Simulation summary

compound; space group; case; functional; remark; result
cubic Sc2O3; Ia-3; Ag on Sc's site, on the 8a site with 6 O neighbours at a mean 2.12 Å; r2SCAN with HSE06 band edges; -; "E_ZPL (electron capture, initial charge -1) 2.90 eV; Franck-Condon shift dFC for capture of an electron by a center of charge -1 1.05 eV; average vibrational quantum for electron capture by a centre of charge -1 60 meV; classical energy barrier to non-radiative electron capture by the defect in charge state -1 0.81 eV; PL FWHM (300 K, electron capture, initial charge -1) 0.65 eV"
ZrSiO4; I41/amd; Pt_Si center; r2SCAN with HSE06 band edges; -; "E_ZPL (electron capture, initial charge 0) 3.30 eV; Franck-Condon shift dFC for capture of an electron by a center of charge 0 1.46 eV; average vibrational quantum for electron capture by a centre of charge 0 56 meV; Huang–Rhys factor S (lower bound, electron capture, q = 0) 26.2; classical energy barrier to non-radiative electron capture by the defect in charge state 0 0.58 eV; PL FWHM (300 K, electron capture, initial charge 0) 0.75 eV"
ordered Mg0.125Zn0.875Se; F-43m; Co_Mg center, alloy with an ordered atomic arrangement; r2SCAN with HSE06 band edges; this method missed its lab check on levels; "zero-phonon line energy E_ZPL for capture of a hole by the defect with charge -1 2.35 eV; dFC (hole capture, initial charge state -1) 0.19 eV; ⟨ħω⟩ (h⁺ capture, initial q = -1) 21 meV; Huang–Rhys factor (lower bound) for hole capture in the -1 charge state 8.7; classical activation energy for non-radiative capture of a hole by the defect with charge -1 6.24 eV; 300 K emission peak width (FWHM) for capture of a VBM hole by the -1 charge state 0.24 eV"
ordered Mg0.75Cd0.25Te; P-43m; B_Te center, alloy with an ordered atomic arrangement; r2SCAN+rVV10 with HSE06 band edges; -; "E_ZPL (electron capture, initial charge 0) 1.42 eV; Franck-Condon shift dFC for capture of an electron by a center of charge 0 0.36 eV; average vibrational quantum for electron capture by a centre of charge 0 27 meV; Huang–Rhys factor S (lower bound, electron capture, q = 0) 13.8; classical energy barrier to non-radiative electron capture by the defect in charge state 0 0.76 eV; PL FWHM (300 K, electron capture, initial charge 0) 0.34 eV"
Al2SbAs; P-4m2; Cd on Al's site, an ordered alloy; HSE06; "not converged with the cell's size; not checked against measurements"; "E_ZPL (electron capture, initial charge 0) 0.94 eV; Franck-Condon shift dFC for capture of an electron by a center of charge 0 0.20 eV; average vibrational quantum for electron capture by a centre of charge 0 34 meV; Huang–Rhys factor S (lower bound, electron capture, q = 0) 6.1; classical energy barrier to non-radiative electron capture by the defect in charge state 0 0.67 eV; peak emission energy Eem for electron capture at charge 0 (if radiative) 0.74 eV"
α-MoO3; Pnma; interstitial W; DD-RSH-CAM; "a lower state may be missing; a charge may not be stable; this method missed its lab check on levels"; "E_ZPL (electron capture, initial charge +5) 2.43 eV; Franck-Condon shift dFC for capture of an electron by a center of charge +5 0.97 eV; peak emission energy Eem for electron capture at charge +5 (if radiative) 1.46 eV; PL FWHM (300 K, electron capture, initial charge +5) 0.59 eV"
ordered InAs0.25P0.75; P-43m; Pt_i center, alloy with an ordered atomic arrangement; DD-RSH-CAM; "a lower state may be missing; this method missed its lab check on levels"; "E_ZPL (electron capture, initial charge +1) 0.85 eV; Franck-Condon shift dFC for capture of an electron by a center of charge +1 0.20 eV; average vibrational quantum for electron capture by a centre of charge +1 27 meV; Huang–Rhys factor S (lower bound, electron capture, q = +1) 7.5; classical energy barrier to non-radiative electron capture by the defect in charge state +1 0.52 eV; peak emission energy Eem for electron capture at charge +1 (if radiative) 0.65 eV"
ferroelectric LiTaO3; R3c; Be on Li's site; DD-RSH-CAM; this method missed its lab check on levels; "zero-phonon line energy E_ZPL for capture of a hole by the defect with charge 0 5.96 eV; dFC (hole capture, initial charge state 0) 0.81 eV; ⟨ħω⟩ (h⁺ capture, initial q = 0) 93 meV; Huang–Rhys factor (lower bound) for hole capture in the 0 charge state 8.7; classical activation energy for non-radiative capture of a hole by the defect with charge 0 8.13 eV; PL peak position for radiative hole capture by the 0 charge state 5.15 eV"
ordered Mg0.5Zn0.5Se; P-4m2; Ta_i center, alloy with an ordered atomic arrangement; DD-RSH-CAM; "a lower state may be missing; this method missed its lab check on levels"; "zero-phonon line energy E_ZPL for capture of a hole by the defect with charge +1 2.78 eV; dFC (hole capture, initial charge state +1) 0.68 eV; ⟨ħω⟩ (h⁺ capture, initial q = +1) 18 meV; Huang–Rhys factor (lower bound) for hole capture in the +1 charge state 36.7; classical activation energy for non-radiative capture of a hole by the defect with charge +1 1.63 eV; PL peak position for radiative hole capture by the +1 charge state 2.10 eV"
ordered PbZr0.5Ti0.5O3; R3m; Ni_Ti center; r2SCAN with HSE06 band edges; "a charge may not be stable; this method missed its lab check on levels"; "E_ZPL (electron capture, initial charge -1) 2.78 eV; Franck-Condon shift dFC for capture of an electron by a center of charge -1 1.02 eV; average vibrational quantum for electron capture by a centre of charge -1 69 meV; classical energy barrier to non-radiative electron capture by the defect in charge state -1 0.75 eV; PL FWHM (300 K, electron capture, initial charge -1) 0.67 eV"
ordered Ga0.75Al0.25P; P-43m; Cr_Al center, alloy with an ordered atomic arrangement; r2SCAN with HSE06 band edges; this method missed its lab check on levels; "zero-phonon line energy E_ZPL for capture of a hole by the defect with charge -1 1.37 eV; dFC (hole capture, initial charge state -1) 0.18 eV; ⟨ħω⟩ (h⁺ capture, initial q = -1) 29 meV; Huang–Rhys factor (lower bound) for hole capture in the -1 charge state 6.3; classical activation energy for non-radiative capture of a hole by the defect with charge -1 1.93 eV; 300 K emission peak width (FWHM) for capture of a VBM hole by the -1 charge state 0.24 eV"
2H-MoSe2; P63/mmc; Pt_Mo center; r2SCAN+rVV10 with HSE06 band edges; -; "E_ZPL (electron capture, initial charge 0) 0.70 eV; Franck-Condon shift dFC for capture of an electron by a center of charge 0 0.15 eV; average vibrational quantum for electron capture by a centre of charge 0 18 meV; Huang–Rhys factor S (lower bound, electron capture, q = 0) 8.2; classical energy barrier to non-radiative electron capture by the defect in charge state 0 0.52 eV; PL FWHM (300 K, electron capture, initial charge 0) 0.21 eV"
2H-MoTe2; -; Fe_i center; HSE06; "a lower state may be missing; this method missed its lab check on levels"; "E_ZPL (electron capture, initial charge +1) 0.77 eV; Franck-Condon shift dFC for capture of an electron by a center of charge +1 0.03 eV; peak emission energy Eem for electron capture at charge +1 (if radiative) 0.74 eV; PL FWHM (300 K, electron capture, initial charge +1) 0.09 eV"
stibnite Sb2S3; -; Cr_Sb center, Wyckoff 4c, CN = 5 (S), d_avg = 2.70 Å; r2SCAN+rVV10 with HSE06 band edges; this method missed its lab check on levels; "zero-phonon line energy E_ZPL for capture of a hole by the defect with charge -1 1.38 eV; dFC (hole capture, initial charge state -1) 0.51 eV; ⟨ħω⟩ (h⁺ capture, initial q = -1) 28 meV; Huang–Rhys factor (lower bound) for hole capture in the -1 charge state 18.2; classical activation energy for non-radiative capture of a hole by the defect with charge -1 0.37 eV; 300 K emission peak width (FWHM) for capture of a VBM hole by the -1 charge state 0.40 eV"